First-principles data

* tetragonal perovskite BaO3Ti, Rh_Ba defect: DFT (r2SCAN) (remark: the perfect host is probably unstable at 0 K; the spin is unsure) Rh site-projected magnetic moment inside the PAW augmentation sphere, defect charge 0 0.82 μB